Simulation summary

crystal  case  method  remark  quadrupole coupling C_Q of ¹⁷O [MHz]
a-InGaZnO$_{4}$ (cooling rate 270 K/ps)  O atom (bonded to 1 In, 2 Ga and 1 Zn; 3.88 Å from the defect) at an O vacancy (charge 0; the missing O was bonded to 2 In and 1 Ga; nearest metals In at 1.7 Å, In at 1.8 Å, Ga at 2.4 Å, Ga at 3.5 Å and In at 3.7 Å)  LAK on r²SCAN geometries  such values missed their lab check; a learned potential made the glass; includes a lasting rearrangement of the glass  -2.70